Ca2AlSi [No. 38]
functional: PET-OMat-S (machine-learned potential)
lowest zone-centre optic mode frequency (negative when imaginary): 148.2 cm-1

Zr2In [P63/mmc], (10-10) surface, 8.7 Å film
functional: vdW-DF3-opt1
electronic DOS in a window of about ±0.2 eV centered on the Fermi energy: 1.443 states/eV per atom

Au3In4Sn2 [No. 164], Sn_i^{0} defect, pure-element reservoirs, 36-atom supercell
functional: PBEsol
ΔEf: 1.74 eV

ZrPo [No. 194], (10-10) face, slab thickness = 9.8 Å
functional: HSE06
electron work function: 3.68 eV

Ti2Ru [No. 63], (110) face, slab thickness = 8.9 Å
functional: r2SCAN
γ_surf: 2.62 J/m^2

NbMoSi [No. 62], (001) face, slab thickness = 4.0 Å
functional: vdW-DF-cx
electron work function: 4.13 eV

Pt3Ni [Pmmm], (110) surface, 6.6 Å film
functional: r2SCAN
magnetic moment per atom: 0.59 μ_B/atom

Ta6RhPt5 [No. 71], (001) face, slab thickness = 17.8 Å
functional: r2SCAN+SOC
remark: doubtful: it includes the strain energy of another functional's geometry
γ_surf: 2.77 J/m^2